{"compound": "InGa2P3", "space_group": "Cmc2_1", "method": "GGA-PBEsol", "remark": "without LO-TO splitting", "highest zone-center phonon frequency [cm⁻¹]": 379}
{"compound": "α-CdSO4", "space_group": "Pmn21", "method": "PET-OMAD-S (machine-learned potential)", "remark": "without LO-TO splitting", "highest zone-center phonon frequency [cm⁻¹]": 1107}
{"compound": "NaZn2GaO4", "space_group": "I-42m", "method": "r²SCAN", "remark": "without LO-TO splitting", "highest zone-center phonon frequency [cm⁻¹]": 653}
{"compound": "Cd3Hg2S5", "space_group": "R3m", "system": "-3% uniaxial strain along [0001], other dimensions held", "method": "GGA-PBEsol", "remark": "without LO-TO splitting", "highest zone-center phonon frequency [cm⁻¹]": 303}
{"compound": "Hf2MoSiC4", "space_group": "P3m1", "system": "+2.25% strain along [1-100], no Poisson relaxation", "method": "PET-OMAD-S (machine-learned potential)", "remark": "without LO-TO splitting", "highest zone-center phonon frequency [cm⁻¹]": 723}
{"compound": "ZrTe", "space_group": "P-6m2", "system": "+1.5% uniaxial strain along [11-20]", "method": "HSE", "remark": "without LO-TO splitting", "highest zone-center phonon frequency [cm⁻¹]": 212}
{"compound": "FeCo4Mn", "space_group": "P3m1", "method": "SevenNet-l3i5 (machine-learned potential)", "remark": "without LO-TO splitting", "highest zone-center phonon frequency [cm⁻¹]": 420}
{"compound": "ScPd2CuGa2", "space_group": "P-3m1", "method": "PET-OMat-S (machine-learned potential)", "remark": "without LO-TO splitting", "highest zone-center phonon frequency [cm⁻¹]": 226}
{"compound": "SrSnV2O8", "space_group": "P-3m1", "system": "-1.5% biaxial strain in the (11-20) plane", "method": "GGA-PBEsol", "remark": "without LO-TO splitting", "highest zone-center phonon frequency [cm⁻¹]": 973}
{"compound": "InGa2Al3Sb6", "space_group": "P3m1", "system": "-2% equibiaxial strain in (11-20)", "method": "GGA-PBEsol", "remark": "without LO-TO splitting", "highest zone-center phonon frequency [cm⁻¹]": 331}
{"compound": "NaHClBr", "space_group": "Cm", "system": "biaxially strained by +1.5% in the (100) plane, cell otherwise fixed", "method": "GGA-PBEsol", "remark": "doubtful: two programs disagree under PBEsol; without LO-TO splitting", "highest zone-center phonon frequency [cm⁻¹]": 1255}
{"compound": "CdHgZn2S4", "space_group": "R3m", "method": "PET-MAD-S 1.6+D3(BJ) (machine-learned potential)", "remark": "without LO-TO splitting", "highest zone-center phonon frequency [cm⁻¹]": 339}
{"compound": "Ga2Te5", "space_group": "Cmc2_1", "method": "PET-OMat-S+D3(BJ) (machine-learned potential)", "remark": "without LO-TO splitting", "highest zone-center phonon frequency [cm⁻¹]": 240}
{"compound": "Cd3ZnS3Te", "space_group": "Pm", "system": "-1% biaxial strain in the (010) plane", "method": "r²SCAN", "remark": "without LO-TO splitting", "highest zone-center phonon frequency [cm⁻¹]": 302}
{"compound": "Cu2ZnSnSe3Te", "space_group": "Cm", "system": "+2.4% biaxial strain in the (001) plane, other dimensions held", "method": "GGA-PBEsol", "remark": "without LO-TO splitting", "highest zone-center phonon frequency [cm⁻¹]": 201}
{"compound": "HfPdCuIn", "space_group": "F-43m", "system": "+4.5% equibiaxial strain in (110)", "method": "SevenNet-l3i5 (machine-learned potential)", "remark": "without LO-TO splitting", "highest zone-center phonon frequency [cm⁻¹]": 180}
{"compound": "Ca4Fe", "space_group": "Pm-3m", "system": "in the Ca4Pt lattice", "method": "HSE", "remark": "without LO-TO splitting", "highest zone-center phonon frequency [cm⁻¹]": 230}
{"compound": "Ta8Hg", "space_group": "I4/mmm", "method": "PET-OMat-S (machine-learned potential)", "remark": "without LO-TO splitting", "highest zone-center phonon frequency [cm⁻¹]": 170}
{"compound": "PtAg", "space_group": "P-6m2", "method": "EAM (force field)", "remark": "without LO-TO splitting", "highest zone-center phonon frequency [cm⁻¹]": 176}
{"compound": "Ga3AlPAs3", "space_group": "P3m1", "method": "GGA-PBEsol", "remark": "without LO-TO splitting", "highest zone-center phonon frequency [cm⁻¹]": 375}
{"compound": "Ba2TlTaO6", "space_group": "Fm-3m", "system": "+0.8% uniaxial strain along [001]", "method": "GGA-PBEsol", "remark": "without LO-TO splitting", "highest zone-center phonon frequency [cm⁻¹]": 798}
{"compound": "Cs2SrZn2Se3S", "space_group": "Cm", "method": "HSE", "remark": "without LO-TO splitting", "highest zone-center phonon frequency [cm⁻¹]": 249}
{"compound": "Nb2Ru", "space_group": "I4/mcm", "system": "on the lattice of Nb2Fe", "method": "GGA-PBEsol", "remark": "without LO-TO splitting", "highest zone-center phonon frequency [cm⁻¹]": 341}
{"compound": "BeZn2O3", "space_group": "Imm2", "method": "GGA-PBEsol", "remark": "without LO-TO splitting", "highest zone-center phonon frequency [cm⁻¹]": 738}
{"compound": "In2Al2SbAs3", "space_group": "P-4m2", "system": "+0.75% uniaxial deformation along [001]", "method": "GGA-PBEsol", "remark": "without LO-TO splitting", "highest zone-center phonon frequency [cm⁻¹]": 346}
{"compound": "AgAlTe2", "space_group": "Pmn2_1", "system": "biaxially strained by +1.6% in the (100) plane, cell otherwise fixed", "method": "GGA-PBEsol", "remark": "without LO-TO splitting", "highest zone-center phonon frequency [cm⁻¹]": 338}
{"compound": "SrCdZnSi2", "space_group": "I-4m2", "method": "SevenNet-l3i5 (machine-learned potential)", "remark": "without LO-TO splitting", "highest zone-center phonon frequency [cm⁻¹]": 393}
{"compound": "BaSrZn2In2", "space_group": "P-3m1", "method": "HSE12", "remark": "without LO-TO splitting", "highest zone-center phonon frequency [cm⁻¹]": 149}
{"compound": "Ba2SrRuO6", "space_group": "I4/m", "system": "biaxially strained by -1.5% in the (001) plane, cell otherwise fixed", "method": "r²SCAN", "remark": "not the ground state; without LO-TO splitting", "highest zone-center phonon frequency [cm⁻¹]": 758}
{"compound": "CdZn3Se3Te", "space_group": "Pmm2", "system": "+2.4% uniaxial strain along [010]", "method": "Stillinger-Weber (force field)", "remark": "without LO-TO splitting", "highest zone-center phonon frequency [cm⁻¹]": 314}
{"compound": "MoAu8", "space_group": "I4/mmm", "method": "r²SCAN", "remark": "without LO-TO splitting", "highest zone-center phonon frequency [cm⁻¹]": 160}
{"compound": "GaAl3Sb3As", "space_group": "Pm", "method": "GGA-PBEsol", "remark": "without LO-TO splitting", "highest zone-center phonon frequency [cm⁻¹]": 345}